rhombohedral Br6CsIn2Pm (No. 146)
functional: r2SCAN+rVV10
electron band mass: 1.80 m_e

orthorhombic Cu3Pt2Zn (No. 65)
functional: r²SCAN
average atomic basin volume of platinum from Bader analysis: 17.7 Å3
average atomic basin volume of copper from Bader analysis: 10.9 Å3
average atomic basin volume of zinc from Bader analysis: 10.7 Å3

Na2LiPS4 (I-42m)
functional: r²SCAN
electron band mass: 0.66 m_e

monoclinic Hf2N3Sc2 (No. 12)
functional: r²SCAN
magnitude of the Hf quadrupole coupling constant: 803 MHz
highest ν_NQR(Hf): 172 MHz